DFT results

1. AuSnSb (Pmn2<sub>1</sub>, orthorhombic), constrained to the NiSnSb lattice: r²SCAN mean distance to the closest neighbouring atom 2.564 Å, average Au-site bond length (6 nearest neighbors) 2.599 Å